compound, symmetry, case, theory, "Eg (DMFT, paramagnetic) [eV]", "maximum persistent local moment μ_loc (one Cartesian component, paramagnetic DMFT) [μB]", largest equal-time local moment ⟨m_z²⟩^(1/2) from dynamical mean-field theory (DMFT) [μB]
monoclinic NiLaO2, "C2/m, No. 12", "double counting: following, bands: r2scan, kelvin: 600", "r2SCAN+DMFT at 600 K, paramagnetic", 2.1, 1.03, 1.17
monoclinic VB2O4, "Cc, No. 9", "double counting: following, bands: pbesol, kelvin: 600", "PBEsol+DMFT at 600 K, paramagnetic", 2.4, 2.97, 3.03
orthorhombic MnB4O7, "Cmcm, No. 63", "double counting: following, bands: pbesol, kelvin: 600", "PBEsol+DMFT at 600 K, paramagnetic", 6.6, 4.87, 4.88
trigonal MnSi2B2O8, "P321, No. 150", "double counting: following, bands: pbesol, kelvin: 600", "PBEsol+DMFT at 600 K, paramagnetic", 6.8, 4.90, 4.91
monoclinic ScNi2O3, "P2_1/m, No. 11", "double counting: following, bands: r2scan, kelvin: 600", "r2SCAN+DMFT at 600 K, paramagnetic", 0.0, 1.88, 1.92
orthorhombic MoAc2O5, "Pnma, No. 62", "double counting: following, bands: pbesol, kelvin: 600", "PBEsol+DMFT at 600 K, paramagnetic", 0.9, 1.78, 2.15
rhombohedral MoNi3O6, "R3, No. 146", "double counting: following, bands: r2scan, kelvin: 600", "r2SCAN+DMFT at 600 K, paramagnetic", 2.5, 1.86, 1.90
monoclinic In2FeLi2O5, "Cm, No. 8", "double counting: following, bands: pbesol, kelvin: 600", "PBEsol+DMFT at 600 K, paramagnetic", 1.2, 3.86, 3.88
2H-MnBaO3, "P6_3/mmc, No. 194", "double counting: following, bands: pbesol, kelvin: 600", "PBEsol+DMFT at 600 K, paramagnetic", 1.7, 2.88, 3.10
rutile CrO2, -, "double counting: following, kelvin: 600", "PBEsol+DMFT at 600 K, paramagnetic", 0.0, 1.90, 2.37